First-principles data

[PBEsol+D3(BJ)] C3H2F6O4S2 [P21, No. 4], at 1 GPa (remark: doubtful): mean electron mass = 4.73 electron masses
[MVS] 2H-WS2 [P63/mmc, No. 194], +1.2% shear strain between [11-20] and [1-100] (remark: doubtful): mean electron mass = 0.55 electron masses
[DFT-PBEsol] Pb2TaNbO7 [Amm2, No. 38]: mean electron mass = 1.03 electron masses
[r2SCAN+rVV10] Pb3STeSe [C2/m], +2.4% biaxial strain in the (100) plane: mean electron mass = 0.15 electron masses
[DFT (r2SCAN)] BaZnMnO4 [Fmm2, No. 42] (remark: doubtful): mean electron mass = 0.45 electron masses
[DFT-PBEsol] K2BaSiSe4 [I-42m]: mean electron mass = 0.27 electron masses
[DFT-PBEsol] Ag6AsPO8 [R3, No. 146], -1.5% biaxial strain in the (10-10) plane: mean electron mass = 0.77 electron masses
[hybrid DFT (HSE06)] Cu2ZrSe2Te [Imm2] (remark: doubtful): mean electron mass = 1.12 electron masses
[r2SCAN+D3(BJ)] ordered Ga0.5Al0.5Se [P-6m2, No. 187]: mean electron mass = 0.57 electron masses
[DFT-PBEsol] Ga5AlP3As3 [P3m1, No. 156]: mean electron mass = 0.09 electron masses
[vdW-DF-cx] Sr4PBiSe [I4mm, No. 107] (remark: doubtful: the gap is so narrow that the bands may be inverted): mean electron mass = 0.06 electron masses
[DFT-PBEsol] MgCu2SiSe4 [Pmn21, No. 31], +3% biaxial strain in the (010) plane: mean electron mass = 0.11 electron masses